Crystal & Space group & Case & Method & Remark & E$_{surf}$ [J/m²] & experiment \\
\hline
(100)-oriented SnPb$_{2}$Se$_{2}$Te surface & No. 44 & 8.7 Å thin film & r2SCAN meta-GGA & doubtful: it includes the strain energy of another functional's geometry & 0.2 & - \\
(100)-oriented ZnCdMgO$_{3}$ surface & No. 44 & 6.7 Å thin film & MACE-MPA-0 (machine-learned potential) & - & 1.0 & - \\
(100)-oriented SiO$_{2}$ surface & No. 141 & 5.3 Å thin film & DFT-LDA & doubtful: it includes the strain energy of another functional's geometry & 1.6 & SiO2 (phase not stated): mean surface energy 0.2577 J/m² (powder, filler surface in air, sum of dispersion and polar components, gravimetric wetting measurement) \\
(010)-oriented AuLi$_{3}$S$_{2}$ surface & No. 72 & 5.6 Å thin film & PET-OMAD-S (machine-learned potential) & - & 0.6 & - \\
(10$\bar{1}$1)-oriented Cu$_{3}$Ni$_{2}$ surface & No. 166 & 6.4 Å thin film & DFT (PBE) & doubtful: it includes the strain energy of another functional's geometry & 1.9 & - \\
(11$\bar{2}$0)-oriented ordered In$_{0.4}$Al$_{0.6}$As$_{0.8}$Sb$_{0.2}$ surface & No. 160 & 8.5 Å thin film & PET-OMat-S (machine-learned potential) & - & 0.5 & - \\
(010)-oriented Rh2O3(II)-type Al$_{2}$O$_{3}$ surface & - & 4.8 Å thin film & DFT (PBEsol) & - & 2.1 & Al2O3 (phase not stated): mean surface energy 0.905 J/m² (face) \\
(11$\bar{2}$0)-oriented Ni$_{2}$Pd surface & No. 164 & 4.0 Å thin film & vdW-DF-cx & doubtful: it includes the strain energy of another functional's geometry & 2.6 & - \\